At the DFT (PBE) level, Mn3Fe4Co (C2/m) shows a theoretical VBM–CBM gap of 0.0 eV. According to DFT (LDA), LaHF (F-43m) (at 12 GPa) has a mean atomic volume of 14 Å3/atom. According to DFT (r2SCAN), BaMnCoAs2 (I-4m2) has an electronic density of states near the Fermi level (within about 0.2 eV) of 0.557 states/eV per atom, a spin polarisation in the vicinity of the Fermi level of 15.47 % and a max. atomic spin moment ms of 3.610 Bohr magnetons. According to DFT (PBEsol), TaZn3 (Pm-3m) has a lowest zone-centre optic mode frequency (negative when imaginary) of 135.7 cm⁻¹. According to rev-vdW-DF2, Pb2Sc2Se5 (P-3m1) (remark: doubtful: the gap is so narrow that the bands may be inverted) has a hole effective mass (harmonic mean over directions) of 0.412 mₑ. According to GFN1-xTB (tight binding), GaB3N2As2 (Pmm2) (remark: doubtful: it relaxed to a cell whose proportions differ from the given one's by over 8%; without LO-TO splitting) has a top zone-centre optical mode of 1285 cm⁻¹. According to DFT (PBEsol), Zn3InScO6 (R3m) (+3% uniaxial strain along [11-20]) has a strain energy per atom of 4.245 meV/atom and a σ (uniaxial, tension positive) of 3.708 GPa. At the PBE+U level, potassium manganese phosphate (KMnPO4) (P-1) shows a formation enthalpy of -2.6 eV per atom. At the DFT (LDA) level, Ni6GeSi2 (P-62m) shows an electronic density of states near the Fermi level (within about 0.2 eV) of 0.387 states/eV per atom. According to DFT (PBE), Fe2CoNi (P4/mmm) (+0.5% biaxial strain in the (001) plane) has a mean atomic volume of 12 Å3/atom. According to hybrid DFT (HSE06), Ba2AlVO6 (Pmm2) (on the lattice of Ba2FeVO6) has a theoretical VBM–CBM gap of 1.6 eV. According to SevenNet-l3i5 (machine-learned potential), HZO (HfZrO4) (P21) has a mean atomic volume of 12 Å3/atom. At the DFT (r2SCAN) level, γ-germanium nitride shows a theoretical direct band gap of 2.712 eV. According to rigid-ion Morse (force field), Zr2TiSiO8 (I-4m2) (+2% biaxial strain in the (001) plane) has a mean atomic volume of 12 Å3/atom. According to DFT (PBE), MgCoCu2 (P-42m) has an a-axis length of 5.419 Å and a c of 7.189 Å. At the revPBE level, TaSiC2 (P63mc) shows an electronic density of states near the Fermi level (within about 0.2 eV) of 0.344 states/eV per atom.